[DFT-r2SCAN] Sn3InPt4Ba2 (P-4m2), Sn-119 Mossbauer data: site-averaged isomer shift δ_IS (CaSnO3 or SnO2 reference) = 1.79 mm/s
[DFT-r2SCAN] Sn2Co3Se2 (R-3m), Sn-119 Mossbauer data: site-averaged isomer shift δ_IS (CaSnO3 or SnO2 reference) = 2.11 mm/s
[DFT-r2SCAN] Ca2Rh3CuSn4 (P-4m2), 119Sn Mössbauer spectrum: site-averaged isomer shift δ_IS (CaSnO3 or SnO2 reference) = 1.71 mm/s
[DFT-r2SCAN] KSnO5P (Pna2_1), Sn-119 Mossbauer data: site-averaged isomer shift δ_IS (CaSnO3 or SnO2 reference) = 0.02 mm/s
[DFT-r2SCAN] ordered SrSn1.5Ge0.5 (Imm2), Sn-119 Mossbauer data: site-averaged isomer shift δ_IS (CaSnO3 or SnO2 reference) = 2.25 mm/s
[DFT-r2SCAN] Sn5InLa2 (Pbam), Sn-119 Mossbauer data: site-averaged isomer shift δ_IS (CaSnO3 or SnO2 reference) = 2.46 mm/s
[DFT-r2SCAN] Sn3Pt12V (P4/mmm), Sn-119 Mossbauer data: site-averaged isomer shift δ_IS (CaSnO3 or SnO2 reference) = 1.40 mm/s
[DFT-r2SCAN] Sn4Ga2In3 (C2/c), Sn-119 Mossbauer data: site-averaged isomer shift δ_IS (CaSnO3 or SnO2 reference) = 2.47 mm/s